First-principles data

Within r²SCAN+SOC, a (001)-oriented orthorhombic LaSn surface (Cmcm, #63) (13.2 Å thick film) is found to have a workfunction of 3.1 eV.
Bi-site Pb in a sheet of GeBiSbTe4 (sublattice concentration 1/4) was studied in DFT (PBEsol) (remark: doubtful: the k-mesh, or the interpolation on it, may be too coarse), where its workfunction equals 5.1 eV.
a (110)-oriented orthorhombic Sc3Rh surface (Pnma, #62) (7.8 Å thick film) was studied in r²SCAN+D3(BJ), where its workfunction equals 3.6 eV.
a (10-10)-oriented trigonal PdPtSb2 surface (P-3m1, #164) (7.1 Å thick film) was studied in r²SCAN+SOC, where its workfunction equals 4.7 eV.
Within DFT (PBEsol), a (010)-oriented orthorhombic HfZr4CN4 surface (Imm2, #44) (9.1 Å thick film) is found to have a workfunction of 2.4 eV.
Within DFT-LDA, a (100)-oriented tetragonal V4Cr5 surface (I4/mmm, #139) (8.6 Å thick film) is found to have a workfunction of 3.8 eV.
A (101) surface slab of Y5RuAg4 (about 10 Å thick, orientation given in the ordered crystal's axes, with gold in place of the outermost silver) was studied in DFT (PBEsol), where its workfunction equals 3.5 eV.
Within DFT-LDA, a (110) surface slab of Ir2CoZn (approximately 8 Å thick, with Ni on the outermost Co sites) (remark: doubtful) is found to have a workfunction of 5.1 eV.
Within r2SCAN meta-GGA, a (100) film of Ir4Al (about 9 Å thick ({310} on the underlying cubic axes)) is found to have a workfunction of 4.8 eV.
Within MGGAC, a (10-10) film of Mg5Bi (about 8 Å thick ({11-20} on the underlying hexagonal axes), with In for the outermost Mg) is found to have a workfunction of 3.9 eV.
Within DFT (PBEsol), a (100) surface slab of TiWCu (slab thickness of about 8 Å, surface indexed in the ordered cell) is found to have a workfunction of 3.9 eV.
Within optB88-vdW, a (110)-oriented tetragonal Mg8La surface (I4/mmm, #139) (20.3 Å thick film) is found to have a workfunction of 3.5 eV.
a (001)-oriented monoclinic YSc2Te4 surface (C2/m, #12) (6.4 Å thick film) was studied in DFT (PBEsol), where its workfunction equals 5.0 eV.
Within DFT (PBEsol), a (100)-oriented tetragonal ZrAuGe2 surface (P4/nmm, #129) (13.6 Å thick film) is found to have a workfunction of 4.5 eV.
Within vdW-DF3-opt1, the (100) surface of HfPd2Si2 (I4/mmm) (5.8 Å film) is found to have a workfunction of 4.8 eV.
Within r²SCAN+rVV10, a (110)-oriented tetragonal CaY2Ru surface (P4/mmm, #123) (4.8 Å thick film) is found to have a workfunction of 3.2 eV.
Within DFT (PBEsol), a (101)-oriented tetragonal Ca4AlSn3 surface (I4/mcm, #140) (13.3 Å thick film) is found to have a workfunction of 3.3 eV.
Within MGGAC, a (100) surface slab of PdZrAs2 (about 8 Å thick, orientation given in the ordered crystal's axes, with platinum in place of the outermost palladium) is found to have a workfunction of 4.8 eV.
Within DFT (PBEsol), a (001)-oriented orthorhombic Nb2MoGe6 surface (C222, #21) (20.1 Å thick film) is found to have a workfunction of 4.1 eV.
Within HSE06 hybrid DFT, the (100) surface of RhNi3 (I4/mmm) (7.1 Å film) (remark: doubtful) is found to have a workfunction of 4.4 eV.
Within HSE06 hybrid DFT, a (110)-oriented cubic Hf2RuRh surface (Fm-3m, #225) (9.1 Å thick film) is found to have a workfunction of 4.4 eV.
Within HSE06 hybrid DFT, a (100)-oriented monoclinic Sr2GaSbP surface (P21/m, #11) (7.0 Å thick film) (remark: doubtful) is found to have a workfunction of 2.8 eV.
a (110)-oriented tetragonal MgLa2Y surface (P4mm, #99) (10.4 Å thick film) was studied in HSE06 hybrid DFT, where its workfunction equals 3.0 eV.
Within DFT-LDA, a (110)-oriented tetragonal TiWN surface (I41md, #109) (6.0 Å thick film) is found to have a workfunction of 3.9 eV.